Ca2FeIrO6 (C2/m), neutral missing Fe atom (v_Fe), 40-site supercell / DFT (r2SCAN) (remark: not the ground state) / mean outward displacement of first-shell atoms from the defect site 0.090 Å / largest displacement magnitude among host-lattice atoms 0.233 Å